First-principles data

Compound  Space group  Case  Theory  Remark  Result
GeS2 (germanium(IV) sulfide)  P42/nmc, tetragonal  Re replacing Ge, substituted fraction x = 1/8  vdW-DF-cx  -  calculated energy gap between occupied and unoccupied states 0.000 eV
Ru2SrO6  P-31m, trigonal  Cl replacing O, substituted fraction x = 1/18  GGA-PBEsol  doubtful  calculated energy gap between occupied and unoccupied states 0.000 eV
Sn2Sr  P-3m1, trigonal  As replacing Sn, substituted fraction x = 1/18  HSE  -  calculated energy gap between occupied and unoccupied states 0.000 eV
MnCs3O3  P1, triclinic  Sr replacing Cs (5-fold site), substituted fraction x = 1/12  GW (G0W0 from r2SCAN)  -  calculated energy gap between occupied and unoccupied states 1.123 eV
HfTe5 (hafnium pentatelluride)  Cmcm, orthorhombic  Sn replacing Hf, substituted fraction x = 1/6  r²SCAN  -  calculated energy gap between occupied and unoccupied states 0.000 eV
Ga2BAs2Sb  Cm, monoclinic  C replacing B, substituted fraction x = 1/5  GAM  -  calculated energy gap between occupied and unoccupied states 0.000 eV
chalcopyrite AIS  I-42d, tetragonal  -  LDA  -  calculated energy gap between occupied and unoccupied states 0.183 eV
In3PAsSb  P-4m2, tetragonal  -  AM05  -  calculated energy gap between occupied and unoccupied states 0.000 eV
SnCdKCs  Amm2, orthorhombic  neutral Cd antisite on the Sn site (site 2 of 2), supercell of 32 atoms  r2SCAN+D3(BJ)-ATM  -  calculated energy gap between occupied and unoccupied states 0.000 eV
cubic cadmium(II) telluride  -  Pt replacing Cd, substituted fraction x = 1/16  GGA-PBEsol  -  calculated energy gap between occupied and unoccupied states 0.000 eV
Cs2Li2TiO4  P-1  N substituting for O (site 2 of 4), 1 in 16  HSE  -  calculated energy gap between occupied and unoccupied states 2.307 eV; total spin moment per cell 1 Bohr magnetons; maximum local spin moment 0.671 Bohr magnetons
SnPb3Se4  Pmn21, orthorhombic  neutral Pb antisite on the Se site (site 3 of 3), supercell of 32 atoms  BEEF-vdW  -  calculated energy gap between occupied and unoccupied states 0.000 eV
Al3YC3  P63/mmc, hexagonal  In replacing Al (3-fold site), substituted fraction x = 1/18  MS-PBEl  -  calculated energy gap between occupied and unoccupied states 0.171 eV
In7ScN8  C2/m, monoclinic  C replacing N (site 1 of 4), substituted fraction x = 1/16  r²SCAN  -  calculated energy gap between occupied and unoccupied states 0.000 eV
TiPt3SSe7  Cm  neutral Se vacancy (site 3 of 7), 24-atom cell  SCAN+rVV10  -  calculated energy gap between occupied and unoccupied states 0.000 eV
benitoite-type BaSi4O9  -  Ir replacing Si (4-fold site), substituted fraction x = 1/8  MS1  -  calculated energy gap between occupied and unoccupied states 0.970 eV
Cs3Y3Zn3BiSe8  Cmcm  far pair  r²SCAN  -  calculated energy gap between occupied and unoccupied states 0.000 eV
SnCdCu2S2Se2  C2, monoclinic  -  PBE0+SOC  -  calculated energy gap between occupied and unoccupied states 1.611 eV
Bi4Si3O12  I-43d  Re substituting for Bi, 1 in 8  LDA  -  calculated energy gap between occupied and unoccupied states 0.000 eV
Bi4MgO8  P1, triclinic  -  HSE  -  calculated energy gap between occupied and unoccupied states 1.863 eV
RhNaK2H6  P-3m1, trigonal  neutral H monovacancy, supercell of 30 atoms  GW (G0W0 from r2SCAN)  -  calculated energy gap between occupied and unoccupied states 2.603 eV
tetragonal lanthanum orthovanadate  -  Sr replacing vanadium, substituted fraction x = 1/6  DD-PBE0  -  calculated energy gap between occupied and unoccupied states 1.854 eV; total spin moment per cell 3 Bohr magnetons; maximum local spin moment 0.926 Bohr magnetons
Ba2LaRuO6  P-1  F substituting for O (site 3 of 3), 1 in 24  GGA-PBEsol  not the ground state  calculated energy gap between occupied and unoccupied states 0.000 eV
Al4GaIn3P8  P3m1, trigonal  Si replacing Ga, substituted fraction x = 1/4  HISS  -  calculated energy gap between occupied and unoccupied states 0.000 eV